[HSE] In3Al4P6As (Cm), neutral P vacancy (site 1 of 6), 42-atom cell: calculated widest gap near the Fermi level = 1.503 eV, calculated gap between filled and empty levels = 0.000 eV
[HSE] tetragonal Pt4RhV5 (P4/mmm) (remark: doubtful: it includes the strain energy of another functional's geometry): formation energy = -0.6 eV per atom
[LDA] SnC2O4 (C2/c), B substituting for C, 1 in 12 (remark: doubtful: it includes the strain energy of another functional's geometry): substitution energy = -1.1 eV
[WC] orthorhombic Co10RhRuMo2W2 (Imm2) (remark: doubtful: it includes the strain energy of another functional's geometry): energy of mixing from WMoRhCo5 and WMoRuCo5 in the Amm2 structure = 0.403 meV/atom
[r²SCAN] dihafnium silicide (Hf2Si), (10-10) slab, approximately 12 Å thick, with Ti on the outermost Hf sites: net magnetic moment = 0.2 μB per atom
[HSE] orthorhombic ordered In0.25Al0.75N (Cmmm): calculated widest gap near the Fermi level = 4.393 eV, calculated gap between filled and empty levels = 4.393 eV
[HSE] orthorhombic La2PTe (Pmmn): density of states within about 0.4 eV of the Fermi level = 0.300 states/eV per atom, shear modulus (Hill average) = 37.49 GPa, Young's modulus (Hill average) = 94.53 GPa, highest zone-centre vibration of the computed cell = 263.6 cm⁻¹, Poisson's ratio (Hill average) = 0.261, longitudinal speed of sound in a polycrystal = 4.422 km/s
[r²SCAN+rVV10] trigonal SnVMo2S8 (P3m1), bismuth substituting for molybdenum (Bi_Mo) (site 1 of 2), sublattice concentration 1/6: substitution energy = 4.5 eV
[HSE03] rhombohedral ordered Mg0.2Cd0.8Se0.4Te0.6 (R3m), (11-20)-oriented surface, t_film = 4.5 Å: electron affinity = 3.4 eV
[r²SCAN] monoclinic ordered NbRhAs0.5P0.5 (P21/m): density = 9.287 g/cm³, mean distance to the nearest neighbour = 2.442 Å, lattice constant a = 6.411 Å, lattice constant b = 3.798 Å, lattice constant c = 7.306 Å, β of the conventional cell = 90.11 °
[HLE17] rhombohedral SnLa2SrO6 (R3), cerium substituting for lanthanum (Ce_La) (site 2 of 2), sublattice concentration 1/8: net spin moment of the cell = 1.002 μB, largest spin moment on one atom = 1.036 μB
[GGA-PBEsol] rhombohedral ZnIrSr2 (R3m), zirconium substituting for strontium (Zr_Sr) (site 1 of 2), sublattice concentration 1/14: substitution energy = 0.5 eV